C16H12I2N4O2 in P-1 was studied in r²SCAN+rVV10, where its nearest neighbours (C–I) equals 2.10 Å.